First-principles data

The etch step CHF3(g) → CHF (on 1 N) + 2 F (each on 1 Si), with the surface's Si-N parted, and Si-N and Si-N formed (CHF3 breaking its C-F bond) on bare β-Si3N4(0001) (1.50 nm² cell) was studied in r²SCAN+rVV10 (remark: the surface is metastable, as it has a lower form), where its F-C distance at the transition state (a bond that the reaction breaks) equals 2.41 Å.